When β-phase Ga2O3 (C2/m) at a doping level of 3.2×10²¹ cm⁻³ (Sc substituting for 8.33% of the Ga atoms) (uncharged dopants in a regular array, each next to 6 oxygen atoms, r2SCAN lattice as before doping, SOC ignored) is calculated with TASK on r2SCAN geometries (remark: not checked against measurements), the number of free carriers per dopant in the host's bands is 0.00. We ran HSE06 on r2SCAN+rVV10 geometries on a free-standing (010) film of 6 cation layers cut from monoclinic (P21/c) HfO2 (with 2 HF taken up on each face per 26 Å² cell) (remark: not checked against measurements; sensitive to the arrangement of H; the k-mesh can miss a band edge) and found that its electron affinity (from the bulk band edge, mean of both faces) is 2.68 eV.